DFT results

1. Ti3Pt4Si4 in C2/m, As substitutional on Si (next to 6 Pt and 3 Ti), site fraction 1/12: r2SCAN substitution energy 1.42 eV